Calculated properties

hexagonal ScZrPd$_{4}$Ga$_{2}$ in #187 was studied in r²SCAN, where its unscreened free-electron (Drude) plasma energy equals 4.47 eV, its minimum Drude plasma frequency over polarization directions equals 3.21 eV, its lowest plasmon energy equals 12.94 eV, its solar energy absorption of an opaque layer equals 44 %, its luminous transmittance T$_{lum}$ for a 10 nm thin film equals 35 % and its spectral extent of optical hyperbolicity equals 0.00 eV.
Within r²SCAN, Nb2VMo3 in P4/mmm is found to have an unscreened free-electron (Drude) plasma energy of 7.69 eV, a minimum Drude plasma frequency over polarization directions of 7.01 eV, a lowest plasmon energy of 11.23 eV, a quasi-static Q$_{LSPR}$ (−ε$_{1}$/ε$_{2}$) at 633 nm of 0.05, a solar energy absorption of an opaque layer of 32 % and a luminous transmittance T$_{lum}$ for a 10 nm thin film of 16 %.
Within r²SCAN, orthorhombic LuNiSn$_{4}$ in #65 is found to have an unscreened free-electron (Drude) plasma energy of 4.35 eV, a minimum Drude plasma frequency over polarization directions of 2.53 eV, a lowest plasmon energy of 14.49 eV, a quasi-static Q$_{LSPR}$ (−ε$_{1}$/ε$_{2}$) at 633 nm of 0.33, a solar energy absorption of an opaque layer of 34 % and a luminous transmittance T$_{lum}$ for a 10 nm thin film of 19 %.
Within r²SCAN, tetragonal MnPt$_{6}$Zn in #123 is found to have an unscreened free-electron (Drude) plasma energy of 5.76 eV, a quasi-static Q$_{LSPR}$ (−ε$_{1}$/ε$_{2}$) at 633 nm of 0.21, a solar energy absorption of an opaque layer of 32 %, a luminous transmittance T$_{lum}$ for a 10 nm thin film of 17 %, a spectral extent of optical hyperbolicity of 0.00 eV and a mean imaginary part of the interband dielectric function from 800 to 2500 nm of 44.
Within r²SCAN, hexagonal Rh$_{3}$Sb in #194 is found to have an unscreened free-electron (Drude) plasma energy of 3.96 eV, a minimum Drude plasma frequency over polarization directions of 3.47 eV, a lowest plasmon energy of 18.81 eV, a quasi-static Q$_{LSPR}$ (−ε$_{1}$/ε$_{2}$) at 633 nm of 0.04, a solar energy absorption of an opaque layer of 36 % and a luminous transmittance T$_{lum}$ for a 10 nm thin film of 13 %.
Within r²SCAN, orthorhombic YPdSi$_{2}$ in #63 is found to have an unscreened free-electron (Drude) plasma energy of 4.85 eV, a minimum Drude plasma frequency over polarization directions of 3.90 eV, a lowest plasmon energy of 16.58 eV, a quasi-static Q$_{LSPR}$ (−ε$_{1}$/ε$_{2}$) at 633 nm of 0.00, a solar energy absorption of an opaque layer of 43 % and a luminous transmittance T$_{lum}$ for a 10 nm thin film of 29 %.
orthorhombic CaPt$_{3}$Al$_{5}$ in #63 was studied in r²SCAN, where its unscreened free-electron (Drude) plasma energy equals 4.52 eV, its minimum Drude plasma frequency over polarization directions equals 2.83 eV, its lowest plasmon energy equals 16.52 eV, its quasi-static Q$_{LSPR}$ (−ε$_{1}$/ε$_{2}$) at 633 nm equals 0.92, its solar energy absorption of an opaque layer equals 35 % and its luminous transmittance T$_{lum}$ for a 10 nm thin film equals 39 %.
Within r²SCAN, tetragonal Ni$_{3}$Zn$_{2}$Al in #123 is found to have an unscreened free-electron (Drude) plasma energy of 6.01 eV, a minimum Drude plasma frequency over polarization directions of 5.20 eV, a lowest plasmon energy of 15.91 eV, a quasi-static Q$_{LSPR}$ (−ε$_{1}$/ε$_{2}$) at 633 nm of 0.56, a solar energy absorption of an opaque layer of 37 % and a luminous transmittance T$_{lum}$ for a 10 nm thin film of 39 %.
TaNiRh2 in P4/mmm was studied in r²SCAN, where its unscreened free-electron (Drude) plasma energy equals 4.27 eV, its minimum Drude plasma frequency over polarization directions equals 3.80 eV, its lowest plasmon energy equals 9.77 eV, its solar energy absorption of an opaque layer equals 41 %, its luminous transmittance T$_{lum}$ for a 10 nm thin film equals 9 % and its spectral extent of optical hyperbolicity equals 0.00 eV.
Within r²SCAN, hexagonal LaZn$_{5}$ in #191 is found to have an unscreened free-electron (Drude) plasma energy of 4.32 eV, a minimum Drude plasma frequency over polarization directions of 3.97 eV, a lowest plasmon energy of 11.59 eV, a quasi-static Q$_{LSPR}$ (−ε$_{1}$/ε$_{2}$) at 633 nm of 0.03, a solar energy absorption of an opaque layer of 37 % and a luminous transmittance T$_{lum}$ for a 10 nm thin film of 14 %.
Within r²SCAN, rhombohedral Mg$_{4}$ZnGa$_{2}$ in #166 is found to have an unscreened free-electron (Drude) plasma energy of 6.01 eV, a minimum Drude plasma frequency over polarization directions of 5.93 eV, a lowest plasmon energy of 12.36 eV, a quasi-static Q$_{LSPR}$ (−ε$_{1}$/ε$_{2}$) at 633 nm of 0.50, a solar energy absorption of an opaque layer of 29 % and a luminous transmittance T$_{lum}$ for a 10 nm thin film of 11 %.
Within r²SCAN, rhombohedral LaY$_{2}$Cu$_{2}$Ga$_{2}$ in #166 is found to have an unscreened free-electron (Drude) plasma energy of 2.20 eV, a minimum Drude plasma frequency over polarization directions of 2.08 eV, a lowest plasmon energy of 12.60 eV, a solar energy absorption of an opaque layer of 48 %, a luminous transmittance T$_{lum}$ for a 10 nm thin film of 29 % and a spectral extent of optical hyperbolicity of 0.00 eV.
Within r²SCAN, NbVMo2 in Fm-3m is found to have an unscreened free-electron (Drude) plasma energy of 7.74 eV, a lowest plasmon energy of 11.14 eV, a quasi-static Q$_{LSPR}$ (−ε$_{1}$/ε$_{2}$) at 633 nm of 0.01, a solar energy absorption of an opaque layer of 32 %, a luminous transmittance T$_{lum}$ for a 10 nm thin film of 14 % and a mean imaginary part of the interband dielectric function from 800 to 2500 nm of 38.
rhombohedral Ba$_{2}$Au$_{6}$SiBi in #166 was studied in r²SCAN, where its unscreened free-electron (Drude) plasma energy equals 3.20 eV, its minimum Drude plasma frequency over polarization directions equals 2.58 eV, its lowest plasmon energy equals 10.13 eV, its quasi-static Q$_{LSPR}$ (−ε$_{1}$/ε$_{2}$) at 633 nm equals 0.24, its solar energy absorption of an opaque layer equals 43 % and its luminous transmittance T$_{lum}$ for a 10 nm thin film equals 27 %.
Sc3Te in P4/mmm was studied in r²SCAN, where its unscreened free-electron (Drude) plasma energy equals 2.91 eV, its minimum Drude plasma frequency over polarization directions equals 2.50 eV, its lowest plasmon energy equals 15.62 eV, its solar energy absorption of an opaque layer equals 55 %, its luminous transmittance T$_{lum}$ for a 10 nm thin film equals 40 % and its spectral extent of optical hyperbolicity equals 0.00 eV.
Within r²SCAN, orthorhombic Hf$_{3}$NbGa$_{2}$ in #65 is found to have an unscreened free-electron (Drude) plasma energy of 3.43 eV, a minimum Drude plasma frequency over polarization directions of 2.90 eV, a lowest plasmon energy of 17.30 eV, a solar energy absorption of an opaque layer of 44 %, a luminous transmittance T$_{lum}$ for a 10 nm thin film of 21 % and a spectral extent of optical hyperbolicity of 0.00 eV.